Compound  Symmetry  Functional  Result  experiment
Zr6Bi2O15  Pc  r²SCAN  density 6.82 g/cm^3; energy relative to the most stable decomposition products 35 meV/atom; cohesion energy 6.71 eV per atom  -
rhombohedral CrCl3  -  r²SCAN+rVV10  density 2.98 g/cm^3; energy relative to the most stable decomposition products -301 meV/atom; cohesion energy 3.51 eV per atom  CrCl3 (phase not stated): density = 2.95 g/cm³ (X-ray), cohesive energy = 3.19 eV per atom (heats of formation)
Ni7Y3B2  Cmmm  r²SCAN  density 7.18 g/cm^3; cohesion energy 5.15 eV per atom; DOS(E_F) 0.531 per eV per atom  -
Hg4CaK6Se4  P-43m  r²SCAN+rVV10  density 4.84 g/cm^3; energy relative to the most stable decomposition products 120 meV/atom; cohesion energy 2.40 eV per atom  -
ZnCuTi2Ge2  Pmn21  r²SCAN  density 6.90 g/cm^3; energy relative to the most stable decomposition products 72 meV/atom; cohesion energy 4.16 eV per atom; DOS(E_F) 0.50 per eV per atom  -
BC2N  Cm  r²SCAN+rVV10  density 2.31 g/cm^3; energy relative to the most stable decomposition products 109 meV/atom; cohesion energy 7.22 eV per atom  -
K15O8  F-43m  r²SCAN  density 2.32 g/cm^3; energy relative to the most stable decomposition products 39 meV/atom; cohesion energy 2.67 eV per atom  -
ReCaKO5  Cmcm  r²SCAN  density 4.61 g/cm^3; cohesion energy 5.41 eV per atom  -
MnCs2Se2  P2/m  r²SCAN+rVV10  density 3.77 g/cm^3; energy relative to the most stable decomposition products 45 meV/atom; cohesion energy 3.36 eV per atom  -
Cu4K3RbSe4  P-3m1  optB86b-vdW  density 4.38 g/cm^3; energy relative to the most stable decomposition products 6 meV/atom  -
Y4Pt7Ga6  Im-3m  r²SCAN  density 11.37 g/cm^3; cohesion energy 5.13 eV per atom; DOS(E_F) 0.616 per eV per atom  -
Hg8Mg2SeS9  P-4m2  r²SCAN+rVV10  density 6.64 g/cm^3; energy relative to the most stable decomposition products 49 meV/atom; cohesion energy 2.48 eV per atom  -
Mo3W10NbAs  P4/nmm  r²SCAN  density 15.87 g/cm^3; energy relative to the most stable decomposition products 60 meV/atom; cohesion energy 7.11 eV per atom; DOS(E_F) 0.42 per eV per atom  -
Al2ZnGeAs4  I-42m  r²SCAN+rVV10  density 4.53 g/cm^3; energy relative to the most stable decomposition products 9 meV/atom; cohesion energy 3.59 eV per atom  -
K5H(CN2)2  P4/ncc  r²SCAN+rVV10  density 2.09 g/cm^3; energy relative to the most stable decomposition products -3 meV/atom; cohesion energy 4.05 eV per atom  -
SiC  Pbca  r²SCAN  density 3.09 g/cm^3; cohesion energy 6.35 eV per atom  SiC (4-layer polytype, P63mc): density = 3.2 g/cm³ (ceramic, sintered, mixed 4H/6H, powder with 1.69 wt% O); SiC (phase not stated): cohesive energy = 1230 kJ/mol